Simulation summary

Sc5Au3Ag2O10 [C2/m]
functional: r2SCAN meta-GGA
atomic volume: 13.8 Å³/atom

zinc-blende boron phosphide [F-43m], hydrogen at an interstitial site
functional: the study of a defect (r2SCAN, against HSE06's band edges, with one trapped carrier's self-interaction removed)
mid-gap defect formation energy in the most favourable chemical-potential limit: 3.31 eV

Ni2La5Si3 [Pm]
functional: r2SCAN meta-GGA
E_f: -0.66 eV atom⁻¹

CrTbSi(21-31) surface [P-62m]
functional: r2SCAN meta-GGA
surface energy per unit area: 1.53 J m-2